Calculated properties

## Li₃Ga₂ in #166, neutral Li on the Ga site, 35-atom cell
PBEsol results
density of states within about 0.4 eV of the Fermi energy: 0.215 states/eV per atom

## L11 PtCu
PBEsol results
density of states within about 0.4 eV of the Fermi energy: 0.535 states/eV per atom

## tantalum nitride in #194, N-site S, 25% S
PBEsol results
density of states within about 0.4 eV of the Fermi energy: 0.334 states/eV per atom

## Ge₅C in #189, C-site As, 25% As
PBE results
remark: doubtful
density of states within about 0.4 eV of the Fermi energy: 0.179 states/eV per atom